Formula & Symmetry & Functional & Remark & Result \\
\hline
Ag2MgTiSe4 & I-4 & r²SCAN+rVV10 and r²SCAN & - & maximum longitudinal piezoelectric stress coefficient 0.27 C/m²; maximum d_33 over all directions 12.6 pC/N; highest shear-mode piezoelectric charge coefficient 25.6 pC/N; magnitude of d_h 0.0 pC/N; max. longitudinal piezo voltage constant g 127 mV m/N; highest thickness coupling coefficient k_t² 1.1 % \\
Au2BaS3SeSi & P1, no. 1 & r²SCAN and r²SCAN+rVV10 & - & ω_LO,max 519 1/cm \\
Sr11In3Ga4 & Fm-3m & r2SCAN & without LO-TO splitting & maximum zone-center phonon frequency (no LO-TO splitting) 198 1/cm \\
ordered Mg0.2Hg0.8Te & P3m1, no. 156 & r²SCAN+rVV10 & may be too low, without LO-TO splitting & largest phonon frequency in the Brillouin zone 269 1/cm \\